Relaxed structures from a DFT study of a Ge vacancy near the interface of HfO2 on Ge(001)

They can include metastable forms and reference structures, such as a clean host or a free molecule. Learned potentials proposed many of the starting structures, and made any amorphous part.

A periodic cell (Ge175H8Hf74O172, charge +2), relaxed in HSE06:
429
Lattice="11.3521 11.3521 0 -11.3521 11.3521 0 -0.0988 -0.4446 27.7928" pbc="T T T"
Ge 0.331 2.434 0.471
Ge -3.188 5.531 0.513
Ge 5.903 7.931 0.519
Ge -5.473 7.958 0.497
Ge -0.262 8.767 0.46
Ge 0.366 13.793 0.477
Ge -3.167 16.866 0.53
Ge -0.251 20.101 0.475
Ge -8.705 11.432 0.592
Ge 2.667 11.427 0.61
Ge 3.32 16.355 0.648
Ge 3.308 4.993 0.65
Ge -2.549 11.272 0.679
Ge 8.803 11.252 0.676
Ge -6.239 14.591 0.654
Ge 5.111 14.587 0.657
Ge -1.534 7.024 1.686
Ge -4.263 9.785 1.724
Ge 7.093 9.774 1.732
Ge -1.527 18.367 1.706
Ge 1.454 4.081 1.925
Ge 4.22 6.885 1.939
Ge -7.156 12.735 1.93
Ge 4.205 12.735 1.946
Ge 1.471 15.441 1.933
Ge 4.223 18.244 1.941
Ge 1.303 9.911 1.963
Ge -4.408 15.448 2.034
Ge 6.942 15.453 2.025
Ge 1.302 21.259 1.968
Ge -1.264 1.363 2.071
Ge -1.248 12.726 2.07
Ge -0.064 5.596 3.154
Ge -5.69 11.228 3.196
Ge 5.666 11.218 3.205
Ge -0.057 16.943 3.167
Ge -2.867 8.408 3.26
Ge 2.784 8.411 3.252
Ge -2.85 14.092 3.349
Ge 8.491 14.088 3.342
Ge -2.871 19.754 3.274
Ge 2.782 19.762 3.256
Ge -8.583 14.028 3.445
Ge 0.016 11.246 3.53
Ge 2.778 14.027 3.455
Ge -5.712 16.941 3.465
Ge 5.644 16.94 3.461
Ge 0.003 22.592 3.531
Ge -1.443 4.212 4.696
Ge 1.357 6.974 4.652
Ge -7.118 9.835 4.669
Ge 4.232 9.832 4.679
Ge -4.271 12.608 4.691
Ge 7.074 12.606 4.697
Ge -1.439 15.568 4.715
Ge 1.36 18.324 4.661
Ge -4.268 7.039 4.769
Ge 7.072 7.043 4.786
Ge -1.483 9.79 4.775
Ge 9.846 9.797 4.789
Ge -7.151 15.489 4.805
Ge 4.211 15.482 4.808
Ge -9.939 12.656 4.902
Ge 1.417 12.662 4.918
Ge 2.763 5.59 6.141
Ge -5.717 8.449 6.146
Ge -0.028 8.365 6.141
Ge 5.668 14.037 6.149
Ge -5.68 14.051 6.134
Ge 2.771 16.93 6.139
Ge -0.029 19.732 6.133
Ge -0.052 2.774 6.174
Ge -2.844 5.608 6.16
Ge 5.62 8.446 6.177
Ge -8.478 11.224 6.212
Ge -2.888 11.237 6.165
Ge 2.862 11.206 6.223
Ge 8.43 11.235 6.197
Ge -0.051 14.134 6.199
Ge -2.85 16.968 6.173
Ge -4.275 4.147 7.536
Ge -4.28 15.504 7.545
Ge 4.191 18.363 7.533
Ge -1.478 1.328 7.567
Ge 1.381 4.179 7.583
Ge -1.429 6.983 7.609
Ge 4.163 7.025 7.571
Ge -4.291 9.836 7.583
Ge 1.389 9.78 7.575
Ge 7.001 9.859 7.647
Ge -7.062 12.669 7.616
Ge -1.468 12.67 7.579
Ge 4.273 12.65 7.626
Ge 1.397 15.534 7.608
Ge -1.433 18.37 7.607
Ge 1.391 21.151 7.555
Ge -5.734 5.572 8.92
Ge 5.607 5.575 8.932
Ge -0.032 -0.11 8.953
Ge -2.865 2.76 8.993
Ge 2.836 2.77 8.982
Ge -0.017 5.556 9.024
Ge -8.555 8.411 8.994
Ge -2.835 8.459 8.991
Ge 8.504 8.474 9.012
Ge -5.657 11.25 9.033
Ge -0.067 11.19 8.969
Ge -2.856 14.123 8.991
Ge 2.826 14.08 9.01
Ge -0.004 16.965 9.013
Ge 2.72 8.354 9.065
Ge 5.575 11.223 9.138
Ge 1.391 1.322 10.329
Ge -4.302 7.003 10.289
Ge 7.03 7.019 10.305
Ge 1.353 12.629 10.348
Ge -1.425 4.145 10.434
Ge 4.216 4.217 10.449
Ge -7.135 9.833 10.385
Ge -4.217 12.678 10.422
Ge 7.091 12.689 10.409
Ge -1.396 15.531 10.396
Ge 4.225 15.552 10.419
Ge 1.225 7.032 10.516
Ge -1.343 9.73 10.498
Ge 4.041 9.814 10.542
Ge 9.938 9.878 10.483
Ge 1.371 18.397 10.456
Ge -2.854 5.68 11.726
Ge -5.706 8.386 11.738
Ge -2.83 17.036 11.688
Ge 0.021 2.672 11.825
Ge 5.617 8.392 11.759
Ge -8.562 11.285 11.758
Ge -2.716 11.309 11.821
Ge -5.678 14.094 11.783
Ge 0.03 14.062 11.781
Ge 5.701 14.132 11.79
Ge 2.689 5.586 11.874
Ge 8.564 11.381 11.886
Ge 2.763 16.957 11.851
Ge 2.662 11.364 12.008
Ge 0.018 19.83 11.96
Ge 0.22 8.629 12.142
Ge -4.273 9.907 13.043
Ge -4.012 15.387 13.036
Ge -4.105 4.119 13.108
Ge 7.031 9.914 13.066
Ge 4.264 6.92 13.216
Ge -7.149 7.01 13.223
Ge -1.419 7.051 13.204
Ge -7.18 12.725 13.166
Ge 4.239 12.781 13.179
Ge 1.313 4.14 13.315
Ge -1.223 12.627 13.349
Ge 1.368 15.51 13.254
Ge -1.437 18.339 13.288
Ge -1.335 1.357 13.432
Ge -9.892 9.963 13.357
O 1.737 10.816 13.467
Ge -5.478 5.65 14.329
Ge -5.33 16.948 14.258
Ge -5.796 11.191 14.408
Ge -0.595 5.132 14.452
Ge -3.156 8.327 14.494
Ge 8.241 8.377 14.484
Ge 5.49 11.167 14.452
Ge -2.191 14.587 14.496
Ge -0.518 16.422 14.466
Ge -2.285 3.323 14.559
Ge -8.142 8.791 14.611
Ge 2.629 2.551 14.69
O -4.595 7.208 14.725
O 6.82 7.224 14.671
Ge 0.581 11.487 14.674
Ge 2.723 13.985 14.659
Ge 0.253 0.122 14.952
Ge 3.783 8.296 15.202
O -6.918 10.03 15.237
O 4.283 10.08 15.276
H -4.999 11.895 15.53
O 1.602 12.781 15.468
O 1.486 1.367 15.553
H 6.319 11.827 15.57
H -0.153 5.425 15.873
O 2.204 8.238 15.916
H -0.107 16.693 15.901
O 0.023 10.485 15.957
O -5.332 16.539 15.99
O -5.51 5.249 16.064
O -2.743 3.072 16.25
O -8.681 8.48 16.225
O -3.428 8.828 16.196
O 8.076 8.813 16.209
O -7.823 14.194 16.156
O 3.542 14.261 16.171
O -2.733 14.443 16.173
O 3.245 5.68 16.377
O 10.927 10.831 16.426
O 3.057 17.005 16.355
O -2.917 5.949 16.689
O 4.793 8.114 16.742
O -2.865 17.406 16.663
Hf 6.688 7.121 16.804
Hf -4.744 7.173 16.863
O 0.099 19.291 17.021
O -6.361 8.072 17.314
Hf 2.043 6.895 17.438
O 2.335 10.727 17.446
O -6.953 11.988 17.421
Hf -3.823 15.537 17.414
Hf 1.909 18.285 17.397
Hf -3.866 4.229 17.466
Hf -7.22 9.868 17.529
O -9.18 10.712 17.478
O 8.272 11.898 17.518
O 4.434 12.108 17.46
O -5.522 14.401 17.529
O 5.8 14.43 17.534
Hf 4.076 4.357 17.582
Hf 4.259 10.095 17.599
O -3.047 11.86 17.558
Hf 2.451 12.779 17.647
Hf 4.022 15.79 17.556
Hf -8.866 12.71 17.698
O 0.322 5.948 17.811
O -1.104 8.623 17.767
O 6.252 10.399 17.85
O -5.103 10.354 17.911
O 0.294 17.016 17.86
Hf 0.449 10.113 18.007
Hf -5.014 12.455 17.985
Hf 0.387 21.092 18.041
O 2.214 3.407 18.108
Hf -3.051 9.823 18.064
Hf 8.278 9.885 18.085
O 0.369 12.381 18.052
Hf 6.391 12.574 18.061
O 2.181 14.73 18.14
Hf -1.434 18.107 18.126
Hf -1.609 6.723 18.156
O 5.825 5.749 18.313
O -5.438 5.683 18.409
O 7.51 7.833 18.491
O 0.524 1.29 18.612
Hf -1.547 1.578 18.57
O -3.559 7.752 18.565
Hf -1.52 12.84 18.66
O -1.464 20.023 18.747
O 1.818 8.446 18.767
O -0.92 3.623 18.861
O 2.912 5.723 18.872
O 7.979 14.022 18.934
O -3.274 14.09 18.942
O -3.015 16.67 18.914
O 2.831 17.055 18.895
O 1.977 19.708 18.857
O -2.984 5.223 19.024
O -0.847 14.785 18.992
O -1.393 10.718 19.066
O 9.919 10.967 19.118
Hf 0.884 4.343 19.227
Hf 0.9 15.704 19.294
O -7.249 9.935 19.567
O 4.13 9.89 19.59
O 2.842 12.559 19.744
O -8.433 12.551 19.773
O -10.437 10.329 19.935
O -5.527 12.294 19.874
O 5.767 12.276 19.926
O -7.046 15.126 19.862
O 4.281 15.133 19.875
Hf -4.562 17.866 19.908
Hf -4.492 6.469 19.978
O 7.671 10.213 20.032
O 1.012 10.55 19.961
O -1.14 6.645 20.066
O -3.607 10.195 20.05
O -1.054 17.483 20.116
Hf -2.281 15.458 20.415
Hf -2.318 3.914 20.499
O -5.325 8.182 20.549
O 6.007 8.196 20.588
Hf 1.063 0.924 20.67
O -1.397 1.793 20.666
Hf -8.836 9.172 20.693
Hf 2.459 9.163 20.694
Hf -5.54 10.271 20.698
O -1.187 12.721 20.718
O 1.199 2.989 20.752
Hf 3.425 5.449 20.83
Hf 5.794 10.279 20.821
O 1.255 14.301 20.797
Hf 3.431 16.82 20.837
O 1.277 5.534 20.901
Hf -6.859 13.445 20.905
Hf 4.383 13.436 20.857
O 1.273 16.853 21.016
Hf 9.401 10.323 21.052
Hf 1.185 12.276 21.093
Hf -1.917 10.536 21.156
O 3.386 7.385 21.256
O -3.487 16.87 21.297
O 3.378 18.742 21.326
O -3.506 5.374 21.357
O -5.969 5.799 21.486
O 5.379 5.798 21.46
O -0.87 4.458 21.773
Hf -0.41 6.739 21.887
O -1.879 8.675 21.947
O -0.911 15.366 21.917
Hf -0.361 18.119 21.921
O -1.895 19.855 21.851
O 0.907 8.331 21.998
O -7.154 9.602 22.046
O -9.322 10.896 22.019
O -3.29 14.457 21.992
O 0.869 19.73 22.007
O -3.287 3.027 22.137
O 4.189 9.561 22.082
O 2.083 10.748 22.141
O 10.892 11.227 22.162
O -5.92 11.747 22.282
Hf -6.196 7.796 22.405
Hf 5.129 7.757 22.418
O -0.355 11.058 22.377
O 8.322 11.474 22.391
O -3.02 11.664 22.424
O 5.433 11.708 22.384
O 3.079 13.031 22.368
O -8.142 13.142 22.43
O 3.004 4.438 22.513
O 5.297 14.441 22.534
O -6.016 14.535 22.534
O 3.043 15.75 22.507
Hf 0.973 3.999 22.557
Hf 1.008 15.318 22.59
O -4.607 9.343 22.704
O 6.742 9.297 22.731
Hf -4.577 15.915 22.728
Hf -1.776 1.765 22.773
Hf -4.64 4.507 22.784
Hf -1.725 13.34 22.785
O 0.284 2.115 23.249
O 0.406 13.355 23.21
O -4.578 6.803 23.348
Hf -7.714 11.278 23.327
O -1.805 6.5 23.383
O 6.757 6.764 23.356
Hf 3.662 11.221 23.413
O -1.789 17.806 23.377
Hf 0.649 21.26 23.352
O 0.73 5.818 23.497
Hf 0.665 9.728 23.474
O 0.7 17.157 23.496
Hf -2.972 8.226 23.662
Hf 8.363 8.176 23.659
Hf -4.59 11.194 23.848
Hf 6.781 11.155 23.925
Hf -7.552 14.615 23.952
Hf 3.82 14.61 23.958
O -8.883 9.805 24.235
O -6.744 7.533 24.33
O 4.596 7.491 24.348
O 2.509 9.77 24.342
O -0.976 20.408 24.326
O -1.82 3.375 24.425
O -1.794 14.765 24.424
O -0.966 8.99 24.484
O 1.779 3.697 24.603
O 9.448 12.23 24.631
O -1.793 12.331 24.637
O 1.785 15.033 24.613
O -3.988 16.024 24.648
O -4 4.69 24.672
O -6.351 10.522 24.671
O 5.039 10.461 24.738
O 4.869 16.112 24.698
O 4.835 4.747 24.795
O -3.304 9.945 24.867
O 8.034 9.855 24.921
O -8.337 12.777 24.862
O 3.058 12.763 24.863
O 6.936 12.948 24.904
O -4.385 12.956 24.879
Hf -2.039 5.393 25.047
O -10.984 11.183 25.036
Hf 1.033 1.755 25.147
O 0.411 11.134 25.118
Hf -2.027 16.751 25.079
Hf 1.059 13.044 25.174
Hf 6.072 6.302 25.293
Hf -5.257 6.355 25.281
Hf 1.422 5.714 25.447
Hf 1.438 17.077 25.446
O -3.241 7.055 25.474
O -3.227 18.398 25.46
Hf -7.716 8.855 25.594
Hf 9.822 10.52 25.601
Hf -1.525 10.575 25.601
Hf 3.662 8.802 25.664
O 2.186 18.858 25.744
O 2.183 7.485 25.795
Hf -2.823 13.654 25.8
Hf 8.527 13.656 25.8
O -0.386 5.689 26.124
O -0.363 17.063 26.137
O -0.349 2.325 26.618
O -0.295 13.698 26.624
O -6.123 7.838 26.659
O 5.255 7.794 26.678
O -2.745 4.117 26.928
O 2.546 4.838 26.878
O -2.721 15.476 26.926
O 2.594 16.227 26.863
H 0.334 7.941 26.959
O 8.619 11.826 27.006
O -2.727 11.86 27.007
H 5.466 13.746 27.033
H -5.874 13.753 27.033
H 0.345 19.279 26.97
O -8.047 9.978 27.211
O 3.357 9.951 27.269
O -4.66 6.062 27.587
O -1.451 9.701 27.585
O 9.908 9.672 27.587
O -9.848 12.236 27.561
O 1.549 12.249 27.561
O -4.63 17.397 27.601

A periodic cell (Ge175H8Hf74O172, charge +1, net moment 1 μB), relaxed in HSE06:
429
Lattice="11.3521 11.3521 0 -11.3521 11.3521 0 -0.0988 -0.4446 27.7928" pbc="T T T"
Ge -0.325 8.849 0.411
Ge 0.281 2.319 0.46
Ge -3.154 5.508 0.532
Ge 5.821 7.932 0.522
Ge -5.431 7.95 0.489
Ge 0.418 13.837 0.519
Ge -0.26 20.087 0.458
Ge 8.778 11.242 0.593
Ge -8.723 11.326 0.635
Ge 2.667 11.394 0.615
Ge -3.255 16.863 0.591
Ge 3.27 4.947 0.681
Ge -2.646 11.372 0.684
Ge -6.266 14.558 0.69
Ge 5.135 14.59 0.665
Ge 3.355 16.353 0.667
Ge -1.525 7.045 1.658
Ge -4.275 9.798 1.744
Ge 7.081 9.762 1.695
Ge -1.55 18.361 1.692
Ge 1.396 4.014 1.895
Ge 4.164 6.867 1.948
Ge -7.186 12.681 1.935
Ge 4.212 12.728 1.929
Ge 4.253 18.241 1.944
Ge 1.263 9.919 1.954
Ge -1.268 12.775 2.05
Ge 1.513 15.457 1.977
Ge 1.291 21.188 2.005
Ge -1.329 1.329 2.058
Ge -4.462 15.432 2.09
Ge 6.935 15.479 2.052
Ge -0.073 5.585 3.128
Ge 2.738 8.406 3.245
Ge -5.713 11.211 3.221
Ge 5.668 11.208 3.185
Ge -0.066 16.946 3.164
Ge -2.863 8.409 3.253
Ge 8.47 14.081 3.34
Ge -2.889 19.749 3.254
Ge 2.788 19.723 3.28
Ge -8.619 13.994 3.433
Ge -2.862 14.102 3.37
Ge 5.589 5.59 3.487
Ge -0.013 11.274 3.507
Ge 2.808 14.022 3.468
Ge 5.642 16.946 3.492
Ge -0.023 22.575 3.508
Ge 1.335 6.957 4.643
Ge -1.459 4.209 4.686
Ge -7.134 9.814 4.694
Ge 4.218 9.827 4.651
Ge -4.286 12.6 4.692
Ge 7.062 12.6 4.691
Ge -1.446 15.583 4.718
Ge 1.354 18.303 4.678
Ge 4.164 4.106 4.796
Ge -4.264 7.048 4.783
Ge 7.06 7.039 4.771
Ge -1.489 9.801 4.761
Ge 4.215 15.483 4.831
Ge -1.509 21.132 4.771
Ge -9.977 12.638 4.903
Ge 1.408 12.668 4.902
Ge 2.745 5.572 6.122
Ge -0.037 8.369 6.121
Ge 5.615 8.446 6.149
Ge -5.692 14.045 6.131
Ge -0.048 19.717 6.136
Ge -0.074 2.78 6.181
Ge -2.848 5.604 6.168
Ge -5.717 8.441 6.173
Ge -8.51 11.207 6.212
Ge -2.898 11.234 6.157
Ge 2.854 11.206 6.198
Ge 8.444 11.232 6.166
Ge 5.67 14.032 6.154
Ge -0.053 14.145 6.186
Ge 2.759 16.915 6.159
Ge -2.864 16.972 6.172
Ge -4.281 4.141 7.549
Ge 4.174 6.995 7.52
Ge -1.486 12.687 7.547
Ge -4.29 15.506 7.544
Ge 1.365 4.187 7.584
Ge -1.426 6.992 7.601
Ge -4.283 9.84 7.596
Ge 1.389 9.775 7.551
Ge 7.032 9.852 7.594
Ge 4.267 12.647 7.611
Ge -7.081 12.653 7.596
Ge 9.844 12.686 7.575
Ge 1.38 15.531 7.623
Ge 4.185 18.345 7.554
Ge -1.455 18.365 7.621
Ge 1.356 21.143 7.564
Ge 5.606 5.576 8.929
Ge -0.061 11.234 8.911
Ge -2.889 2.766 9.029
Ge 2.832 2.763 8.952
Ge -0.009 5.596 9.031
Ge 2.773 8.354 8.993
Ge -2.826 8.452 9.003
Ge 8.467 8.461 9.02
Ge 11.278 11.239 8.963
Ge -5.656 11.26 9.024
Ge -2.852 14.131 8.991
Ge 2.82 14.078 9
Ge 5.615 16.904 8.951
Ge -0.034 16.951 9.03
Ge 2.773 19.753 8.993
Ge 5.637 11.225 9.058
Ge 1.381 1.324 10.295
Ge -4.285 6.987 10.307
Ge 6.98 7.041 10.339
Ge 1.4 12.581 10.326
Ge -1.413 4.164 10.424
Ge 4.202 4.197 10.414
Ge -7.128 9.824 10.351
Ge 4.176 9.78 10.401
Ge -4.227 12.701 10.423
Ge 7.044 12.689 10.441
Ge -1.413 15.523 10.444
Ge 4.212 15.521 10.448
Ge 1.354 7.007 10.49
Ge -1.323 9.789 10.456
Ge 9.873 9.888 10.494
Ge 1.339 18.395 10.46
Ge -5.718 8.372 11.722
Ge -8.539 11.293 11.694
Ge -2.885 17.045 11.711
Ge 0.026 2.684 11.795
Ge -2.829 5.676 11.758
Ge 5.474 8.278 11.842
Ge 2.531 10.974 11.793
Ge -2.744 11.3 11.809
Ge 0.089 14.048 11.776
Ge -5.668 14.131 11.783
Ge 2.743 16.954 11.849
Ge 2.844 5.634 11.89
Ge 8.469 11.353 11.937
Ge 5.571 14.028 11.876
Ge -0.03 19.837 11.943
Ge 0.301 8.686 12.01
Ge -4.301 9.896 13.033
Ge -4.122 4.061 13.114
Ge 6.853 9.907 13.098
Ge 3.912 12.601 13.13
Ge -7.178 12.732 13.121
Ge -4.207 15.567 13.129
Ge 1.351 4.178 13.227
Ge -7.148 6.989 13.217
Ge -1.346 7.098 13.232
Ge -9.864 9.961 13.255
Ge -1.378 12.792 13.302
Ge 1.335 15.554 13.289
Ge -1.525 18.406 13.295
Ge -1.343 1.369 13.376
Ge 3.846 7.223 13.505
Ge -5.476 5.619 14.329
Ge 5.705 5.767 14.311
Ge -5.826 11.189 14.387
Ge -0.592 16.485 14.44
Ge -0.529 5.138 14.453
Ge -3.169 8.32 14.474
Ge 8.123 8.419 14.517
O 1.213 10.655 14.497
Ge 5.256 11.144 14.501
Ge -2.338 14.725 14.486
Ge 2.65 2.594 14.625
Ge -2.244 3.331 14.553
Ge -8.161 8.784 14.564
O -4.576 7.169 14.724
Ge 2.628 14.001 14.747
Ge 0.319 0.148 14.79
O 6.741 7.255 14.772
Ge 0.097 11.931 15.096
O -6.936 10.009 15.217
O 4.058 10.077 15.41
O 1.526 1.381 15.487
H -5.022 11.883 15.507
Ge 2.328 9.883 15.577
H 6.052 11.805 15.646
O 1.364 13.071 15.727
H -0.092 5.41 15.889
H -0.143 16.711 15.867
O -5.427 16.577 16.043
O -5.499 5.223 16.077
O 1.665 8.384 16.094
O -7.801 14.243 16.096
O -8.722 8.461 16.177
O -3.449 8.819 16.181
O 3.61 14.15 16.207
O -2.696 14.415 16.204
O -0.323 22.12 16.22
O -2.652 3.053 16.263
O 8.058 8.835 16.266
O 3.088 16.929 16.327
O 3.289 5.762 16.401
O -0.63 11.413 16.607
O -2.895 5.95 16.686
O -2.839 17.337 16.67
Hf -4.742 7.15 16.86
Hf 6.602 7.149 16.877
O 0.09 19.224 16.961
O 4.971 8.2 17.236
O 2.178 10.723 17.19
O -6.401 8.006 17.288
O -6.989 11.97 17.358
Hf -3.834 15.564 17.404
Hf 1.956 18.234 17.363
Hf -3.79 4.211 17.473
Hf 2.273 7.014 17.487
Hf -7.237 9.824 17.498
O -9.169 10.705 17.451
O 8.204 11.842 17.529
O -3.179 11.853 17.517
O -5.536 14.391 17.509
Hf 4.116 4.367 17.559
Hf -8.882 12.734 17.613
O 5.851 14.406 17.569
Hf 4.089 15.773 17.554
O -1.116 8.726 17.704
O 4.451 11.945 17.691
O -5.169 10.312 17.845
Hf 2.569 12.801 17.788
O 0.384 16.95 17.812
O 0.444 6.166 17.907
Hf 0.443 21.065 17.852
O 2.217 3.42 18.038
Hf -3.141 9.846 18.029
Hf -5.094 12.451 17.955
Hf -1.572 6.788 18.118
Hf 8.307 9.817 18.134
Hf 4.331 9.871 18.113
Hf 0.273 10.186 18.104
Hf -1.396 17.961 18.078
Hf 6.413 12.558 18.179
O 2.261 14.714 18.206
Hf -1.476 1.511 18.444
O -5.37 5.647 18.429
O 5.899 5.7 18.393
O 6.341 10.337 18.415
O -3.56 7.757 18.539
O 7.68 7.755 18.527
Hf -1.591 12.873 18.474
O 0.581 1.283 18.572
O 0.593 12.355 18.638
O 10.09 10.796 18.667
O -0.841 3.602 18.775
O 2.681 8.574 18.759
O 2.006 19.694 18.799
O 2.933 5.659 18.907
O 8.061 14.013 18.889
O -3.283 14.054 18.891
O -0.82 14.747 18.861
O -2.971 16.586 18.941
O 2.93 17.046 18.878
O -1.275 19.802 18.921
O -2.857 5.243 19.024
Hf 0.93 4.43 19.149
O -1.475 10.814 19.071
Hf 0.887 15.692 19.324
O -7.301 9.906 19.548
O -8.423 12.546 19.703
O 2.917 12.483 19.823
O 0.989 10.182 19.942
O -10.583 10.258 19.93
O -5.56 12.244 19.855
O -7.027 15.088 19.852
Hf -4.444 6.449 19.991
O -1.168 6.998 20.022
O -3.7 10.201 20.002
O 4.319 15.025 19.961
O -0.918 17.208 20.043
Hf -4.46 17.855 19.966
O 4.344 10.104 20.08
O 6.062 12.374 20.112
O 8.235 10.083 20.205
Hf -2.275 3.819 20.446
Hf -2.228 15.323 20.4
O -1.34 1.631 20.483
O -5.332 8.154 20.544
O -1.426 12.894 20.605
Hf -1.181 20.914 20.649
Hf 1.176 1.048 20.675
O 1.254 3.095 20.657
O 6.166 8.236 20.662
Hf -8.876 9.101 20.667
Hf -5.625 10.239 20.71
Hf 1.027 12.195 20.732
Hf 3.478 5.393 20.85
O 1.184 14.193 20.839
Hf 3.501 16.756 20.839
O 1.295 5.644 20.907
Hf 2.649 9.164 20.889
Hf -6.847 13.417 20.907
Hf 6.363 10.338 20.991
Hf 4.495 13.341 20.989
O 1.374 16.732 21.03
Hf -2.101 10.718 21.136
O 3.483 7.342 21.229
O -3.544 5.206 21.3
O -3.395 16.802 21.319
O 3.32 18.701 21.35
O 5.439 5.764 21.44
O -0.852 4.634 21.545
O -5.941 5.815 21.474
Hf -0.321 6.845 21.765
O -1.975 19.439 21.833
O 0.582 19.683 21.804
O -1.886 8.955 21.97
O -7.225 9.554 22.013
O -9.475 10.825 22.009
O -3.283 14.442 22.039
O -0.855 15.453 21.966
Hf -0.498 17.816 21.97
O 0.962 8.402 22.139
O 2.026 10.916 22.081
O -3.065 2.94 22.182
O 10.576 10.83 22.198
O -0.426 11.353 22.261
O -6.05 11.731 22.277
O -8.275 13.103 22.271
Hf -6.215 7.746 22.398
O 7.817 11.476 22.369
O 5.304 11.617 22.446
O -3.179 11.733 22.435
Hf 9.402 12.6 22.439
Hf 0.84 4.011 22.487
O 2.886 4.461 22.536
Hf 5.163 7.758 22.455
O 3.973 9.389 22.49
O -6.097 14.554 22.53
O 3.202 13.184 22.562
O 5.454 14.399 22.553
Hf 1.141 15.244 22.637
O 3.164 15.789 22.591
O -4.684 9.342 22.688
Hf -4.569 15.883 22.733
O 0.247 1.963 22.78
Hf -4.507 4.43 22.872
O 6.696 9.224 22.856
Hf -1.705 13.37 22.865
O -1.828 6.678 23.107
O -4.514 6.752 23.33
Hf -7.876 11.258 23.322
O 6.736 6.645 23.41
Hf 0.546 9.938 23.434
Hf 0.572 21.089 23.401
Hf 3.564 11.257 23.463
O 0.309 13.533 23.495
O 0.747 17.097 23.505
O -1.823 17.65 23.53
O 0.434 5.757 23.604
Hf -2.981 8.322 23.6
Hf 8.376 8.092 23.718
Hf -4.712 11.206 23.855
Hf -7.685 14.565 23.936
Hf 3.949 14.585 24.004
Hf 6.668 11.184 24.076
O -8.922 9.647 24.168
O 4.584 7.435 24.374
O -6.661 7.5 24.35
O -1.023 20.291 24.403
O -1.089 3.515 24.543
O 1.648 3.649 24.517
O -1.051 9.143 24.461
O 2.288 9.941 24.469
O 9.633 12.384 24.497
O -1.957 14.764 24.477
O -3.436 4.43 24.604
O -6.484 10.492 24.647
O -2.169 12.375 24.64
O 5.31 16.059 24.613
Hf -1.62 5.537 24.749
O -8.614 12.734 24.685
O 1.959 15.067 24.665
Hf 0.592 1.843 24.831
O 4.922 10.47 24.848
O -4.137 15.87 24.751
O 4.634 4.686 24.876
O 8.06 9.902 24.876
O -3.444 9.951 24.892
O -11.009 11.121 24.924
O -4.791 12.973 24.861
O 7.057 12.986 24.881
O 3.168 12.81 24.994
O 0.194 11.332 25.103
Hf -2.104 16.69 25.247
Hf 5.951 6.22 25.337
Hf -5.107 6.415 25.294
O -3.091 7.019 25.35
Hf 1.159 13.116 25.316
Hf 1.475 5.69 25.467
Hf 1.436 17.041 25.475
O -3.319 18.346 25.518
Hf -2.661 2.608 25.582
Hf -7.7 8.83 25.581
Hf 3.616 8.841 25.603
Hf 9.804 10.589 25.583
Hf -1.68 10.684 25.618
O 2.18 7.469 25.713
Hf -3.234 13.754 25.714
O 2.209 18.811 25.716
O -0.307 5.838 26.199
O -0.376 17.025 26.164
O -0.448 2.152 26.618
O -6.044 7.85 26.636
O 5.162 7.765 26.681
O -0.102 13.906 26.686
O 2.511 4.797 26.903
H 0.244 8.079 26.88
O 8.617 11.765 26.902
O 2.68 16.256 26.867
O -2.91 11.966 27.017
H 5.491 13.778 27.037
O -2.824 15.439 26.995
H 0.373 19.243 26.983
O -2.716 3.933 27.11
H -5.872 13.745 27.068
O -8.065 9.906 27.213
O 3.326 9.87 27.295
O -4.577 6.08 27.534
O 9.929 9.657 27.546
O -1.545 9.8 27.58
O 1.539 12.217 27.571
O -4.727 17.367 27.635
O -9.951 12.05 27.684
